First-principles data

* Y5PtAu4 (101) surface [No. 123], 6.9 Å film: HSE near-Fermi-level density of states (DOS, window half-width ≈ 0.2 eV) 0.467 states/eV per atom